rock salt burnt lime (space group Fm-3m, #225) | PBE | elastic constant C44: 74.96 GPa [measured: C44 = 80.6 GPa (cubic)]